DFT results

[r²SCAN] La impurity at the coincidence interface of (111)-oriented Cu and (0001)-oriented Ru, 0.72 nm² of interface per solute atom, supercell with 13:12 surface cells, rotation angle 16.1°, in-plane strains in Ru of -2.7% and -2.7% (remark: not checked against measurements; an idealized interface, with no sites tried inside the Ru; the conductor would break within itself first): free-surface segregation energy of a substitutional solute in copper, segregated to the Cu fracture surface (negative if bound) = -3.26 eV
[r²SCAN] Cl impurity at the coincidence interface of (111)-oriented Cu and (110)-oriented Mo, 1.11 nm² of interface per solute atom, supercell with 10:8 surface cells, rotation angle 5.3°, in-plane strains in Mo of 0.3% and -1.7% (remark: not checked against measurements; an idealized interface, with no sites tried inside the Mo; the conductor would break within itself first): free-surface segregation energy of a substitutional solute in copper, segregated to the Cu fracture surface (negative if bound) = -3.82 eV